{"compound": "zinc-blende InP", "space_group": "F-43m", "system": "interstitial Cu, charge +1", "method": "DFT (r2SCAN)", "remark": "rough, as an atom is too loosely held to be harmonic", "Cu–P stretching force constant for the 3 nearest P neighbors [eV/Å²]": 2.2, "Cu–In stretching force constant for the 3 nearest In neighbors [eV/Å²]": 1.9, "Cu–P stretching force constant for the 4th nearest P atom [eV/Å²]": -0.2}